First-principles data

With DFT (LDA), we obtain for rhombohedral Sb (R3̄m) a highest zone-center phonon frequency of the computed cell of 137.1 cm-1. Calculations on rock-salt CaSe (Fm3̄m) (at 1 GPa) with PET-OMAD-S (machine-learned potential) yield a volume per atom of 24.7 Å^3/atom.